{"formula": "2H-SiC", "xc": "PBEsol", "low-frequency dielectric constant": 10.6, "observed": "SiC (hexagonal, P63mc): static permittivity 10 (300 K)"}
{"formula": "trigonal FrAg₃S₂", "sg": "P3̄m1", "xc": "PBEsol", "low-frequency dielectric constant": 7.3}